DFT results

orthorhombic perovskite ZnGeO₃, substitutional Mo on the Ge site, 1/8 substitution; DFT-HSE06; lattice parameter along the a axis 5.100 angstrom; b 7.371 angstrom; c lattice constant 5.016 angstrom; ⟨d_NN⟩ (dopant site, 6-fold coordination) 2.005 angstrom; ΔV_atom/V_atom 1.978 %